First-principles data

| Formula | Symmetry | Theory | Density of states within about 0.2 eV of the Fermi level [states/eV per atom] | Shear modulus (Hill average) [GPa] | Young's modulus (Hill average) [GPa] | Elastic constant C11 [GPa] | Elastic constant C12 [GPa] | Elastic constant C13 [GPa] |
|---|---|---|---|---|---|---|---|---|
| SnNiNb | P63/mmc, #194 | DFT-PBEsol | 0.835 | 64.85 | 173.1 | 259.6 | 163.5 | 119.1 |